Computed values

| compound | symmetry | system | method | remark | A_iso(⁶⁹Ga) [MHz] | dipolar hyperfine coupling T(⁶⁹Ga) (A∥ = A_iso + 2T) [MHz] |
|---|---|---|---|---|---|---|
| wurtzite GaN | P63mc | Fe on Ga's site next to P on N's site, charge -1, spin 2, about Cs symmetry, nucleus: Ga with 4 N at 1.95 Å, 4.74 Å from the atom with the most spin | DFT-HSE06 | the isotropic part lacks core polarization | 11.0 | 0.81 |
| monoclinic Ga2O3 | - | (C_{O} + Mg_{Ga}) complex, charge 0, spin 1/2, on the O site with 3 Ga at a mean 1.91 Å and the Ga site with 6 O at a mean 2.00 Å, about C1 symmetry, nucleus: Ga with 6 O at 1.89 to 2.09 Å, 4.47 Å from the atom with the most spin | DFT-HSE06 | the isotropic part lacks core polarization | 18.1 | 1.18 |